Q: What does r²SCAN+rVV10 give for the (100) surface of α-PbO2-type (Pbcn) GeO2 (with water at a chemical potential of -1.5 eV from a free molecule's energy at 0 K, lowest termination found) (remark: this method missed its lab check)?
A: The γ is 1.64 J m-2.

Q: What does r²SCAN+rVV10 give for the (110) surface of zinc blende (F-43m) GaN (bare, most favorable termination located) (remark: not checked against measurements)?
A: The γ is 2.26 J m-2.